First-principles data

Q: What does r2SCAN give for NiGe(101)/Ge(111) interface with Te substituted for Ge (1.79×10¹⁴ per cm²) (remark: an idealized interface; this method failed its lab check)?
A: The electron barrier is 0.18 eV and the hole barrier is 0.18 eV.

Task: estimate the r²SCAN+rVV10 with HSE06 band edges result for Bi(0001) on TiO2(001) (anatase structure).
Answer: electron barrier 0.10 eV

Task: estimate the r2SCAN result for Te in place of Si at the interface of NiSi2(001) on Si(001) (1.69×10¹⁴ per cm²) (remark: the Fermi level reaches a band edge; a lone dopant may differ; an idealized interface; this method failed its lab check).
Answer: electron barrier 0.02 eV and hole barrier 0.76 eV

Task: estimate the r²SCAN+rVV10 with HSE06 band edges result for InGa3N4(010) (Cm) [wurtzite (11-20)] contacted by YAg(110) (Pm-3m) (remark: this method failed a lab check: a barrier's change between two metals on one substrate).
Answer: electron barrier 0.26 eV and hole barrier 1.92 eV

Task: estimate the r²SCAN+rVV10 with HSE06 band edges result for arsenic telluride (100) (C2/m) contacted by SrSn(001) (Cmcm) (remark: this method failed a lab check: a barrier's change between two metals on one substrate).
Answer: electron barrier 0.08 eV and hole barrier 0.58 eV

Task: estimate the r²SCAN with HSE06 band edges result for the titanium disilicide/boron arsenide (110) contact (remark: this method failed a lab check: a barrier's change between two contacts on one III–V crystal; this method failed a lab check: a barrier's change between two nitrides or other such compounds on Si or Ge).
Answer: electron barrier 1.33 eV and hole barrier 0.43 eV

Task: estimate the r²SCAN with HSE06 band edges result for the TaMoN/InGaP2(001) contact (remark: this method failed its lab check).
Answer: electron barrier 0.69 eV and hole barrier 1.04 eV

Q: What does r²SCAN with HSE06 band edges give for NbPt2 on 4H-SiC(000-1) (remark: this method failed its lab check)?
A: The electron barrier is 1.17 eV and the hole barrier is 1.96 eV.